DFT results

r²SCAN gives an arsenic atom occupying a silicon lattice site complexed with a beryllium atom occupying a silicon lattice site in 4H-SiC (4H phase, q = -1, Si lattice site with 4 Si–C distances of 1.89–1.90 Å) (remark: such values missed their lab check) a C 1s binding energy shift relative to defect-free bulk in the initial-state approximation (single atom 1.1 Å from the defect centre) of -0.42 eV, an initial-state contribution to the C 1s XPS binding-energy shift from the pristine crystal, averaged over 2 atoms 2.4 Å from the defect centre of -1.34 eV, an initial-state contribution to the C 1s XPS binding-energy shift from the pristine crystal, averaged over 2 atoms 2.5 Å from the defect centre of 0.43 eV, a Si 2p binding energy shift relative to defect-free bulk in the initial-state approximation (single atom 2.6 Å from the defect centre) of -0.47 eV, a C 1s binding energy shift relative to defect-free bulk in the initial-state approximation (single atom 3.2 Å from the defect centre) of -1.39 eV and a C 1s binding energy shift relative to defect-free bulk in the initial-state approximation (single atom 3.3 Å from the defect centre) of 0.44 eV.